First-principles data

Zn(NO3)2 (zinc nitrate) in R-3, no. 148 | r2SCAN meta-GGA | heat capacity per unit mass at constant volume and 298 K: 0.729 J/(g K)
CaH2P2O7 (calcium acid pyrophosphate) in C2/c, no. 15 | r2SCAN meta-GGA | heat capacity per unit mass at constant volume and 298 K: 0.781 J/(g K)
Mn2V3O8 in C2/m, no. 12 | r2SCAN+U | heat capacity per unit mass at constant volume and 298 K: 0.628 J/(g K)
Er(OH)2Cl in P21/m, no. 11 | r2SCAN+rVV10 | heat capacity per unit mass at constant volume and 298 K: 0.417 J/(g K)
C4H8CuN2O6 in P21/c, no. 14 | r2SCAN+rVV10 | heat capacity per unit mass at constant volume and 298 K: 1.00 J/(g K)
cubic samarium oxide | r2SCAN meta-GGA | heat capacity per unit mass at constant volume and 298 K: 0.297 J/(g K)
SrCa2S3 in P-3m1, no. 164 | r2SCAN meta-GGA | heat capacity per unit mass at constant volume and 298 K: 0.527 J/(g K)
WZ aluminum arsenide | r2SCAN meta-GGA | heat capacity per unit mass at constant volume and 298 K: 0.431 J/(g K)